First-principles data

When B on Si's site next to C on Si's site in beta-Si3N4 in P63/m (charge 0, spin 1/2, about C1 symmetry, nucleus: N with 3 Si at 1.74 to 1.75 Å, 2.76 Å from the atom with the most spin) is calculated with r2SCAN on HSE06 geometries, the ¹⁴N nuclear quadrupole coupling constant is -1.85 MHz and the ∫(ρ↑ − ρ↓) dV over the atom's Voronoi cell is 0.075 electrons.